Computed values

formula & symmetry & functional & remark & average electron effective mass [m_0] \\
\hline
Ba$_{4}$TeSeH$_{4}$ & Cmmm & MS2 & - & 0.49 \\
InGa$_{4}$PAs$_{4}$ & Cm & r²SCAN & - & 0.05 \\
InGaSe$_{2}$I$_{2}$ & Cm & HSE06+D3(BJ) & - & 0.31 \\
SrPb2Br5Cl & Cm & PBEsol & doubtful & 0.73 \\
Al$_{2}$Ga$_{3}$BP$_{6}$ & Pmm2 & PBEsol & - & 0.34 \\
CaGa2SiN4 & I-42m & r2SCAN+D3(BJ) & - & 0.24 \\
Sb$_{2}$GaN$_{2}$As & P3m1 & HSE06 & - & 0.50 \\
KMgAuSe$_{2}$ & P2/c & HSE06 & - & 0.34 \\
ordered Ga$_{0.4}$Al$_{0.6}$N & R3m & LDA & - & 0.25 \\
MgY$_{2}$HfO$_{6}$ & R$\bar{3}$ & PBEsol & - & 0.61 \\
CaZnCl$_{4}$ & I4$_{1}$/a & SOGGA & - & 0.40 \\
LiSc$_{2}$TaO$_{6}$ & R3 & optPBE-vdW & doubtful & 3.33 \\
Ga2SnSi3O11 & P1 & r2SCAN+rVV10 & - & 0.57 \\
Rb$_{2}$BaSnI$_{6}$ & R3 & SG4 & - & 0.68 \\
Cu2B2STe3 & C2 & PBEsol & - & 0.39 \\
RbKBr$_{2}$F$_{2}$ & Cmcm & AM05 & - & 1.10 \\
Al4BiAsSb2 & R3m & mBEEF & - & 0.11 \\
KRbAgRhF$_{6}$ & F$\bar{4}$3m & WC & - & 0.93 \\
LiCdP & R$\bar{3}$m & PBEsol & - & 0.11 \\
CaSrGe & F-43m & PBEsol & - & 0.46 \\
BiIn$_{2}$ScTe$_{6}$ & Cm & HSE06+D3(BJ) & - & 0.20 \\
Sc$_{2}$GaAlN$_{4}$ & C2/m & AM05 & doubtful & 0.43 \\
Mg$_{2}$Cd$_{2}$Zn$_{2}$SeS$_{5}$ & P1 & r²SCAN & - & 0.21 \\
Li$_{2}$CdSiS$_{3}$Te & Cm & MS1 & - & 0.27 \\
AlIn3S8 & Cm & LDA & - & 0.21 \\
TlLiCa$_{3}$O$_{4}$ & Cm & LDA & - & 0.99 \\
CaAg2Se2 & P-3m1 & PBEsol & - & 0.08 \\
Ba$_{3}$Lu$_{4}$O$_{9}$ & R$\bar{3}$ & SCAN+rVV10 & - & 0.46 \\
RbCsAg3AuSb2 & Cm & HISS+SOC & doubtful & 0.32 \\
PbMg$_{3}$SeTe$_{3}$ & P3m1 & PBEsol & - & 0.68 \\
MgWO4 & I41/a & LDA & - & 1.45 \\
MgZn$_{3}$Te$_{2}$SSe & Amm2 & PBEsol & - & 0.11 \\